1. CsBiRe2O8 (space group No. 164): GGA-PBEsol cell volume per atom 21.8 Å³ per atom
2. In3Al2As4Sb (space group R3m), (11-20) surface, 6.5 Å film: PBE+D3 (remark: doubtful: it includes the strain energy of another functional's geometry) surface energy 0.66 J/m²
3. HfZrS2Se2 (space group Cm), sheet, 2 layers: PBE+D3(BJ) mean nearest-neighbour (NN) spacing 2.583 Å, z_max − z_min of the atomic positions 8.984 Å, average layer spacing d_avg 5.932 Å
4. (11-20)-oriented Al2O3 surface (space group No. 160), 6.0 Å thick film: r²SCAN surface energy 1.31 J/m²; vs experimental value: Al2O3 (phase not stated): mean surface energy 0.905 J/m² (face)
5. Li2Mg (space group Cmcm): GGA-PBEsol (remark: doubtful: it includes the strain energy of another functional's geometry) ΔHf -0.04 eV per atom
6. (11-20)-oriented CdBe4S3Se2 surface (space group No. 160), 3.6 Å thick film: r²SCAN surface energy 0.30 J/m²
7. HfTiSi2 (space group No. 11): GGA-PBEsol density of states within about 0.2 eV of the Fermi energy 0.281 states/eV per atom
8. La2IrAgSb2 (space group R3m), Pb substituting for Ag, 1 in 4: GGA-PBE energy of substitution 1.60 eV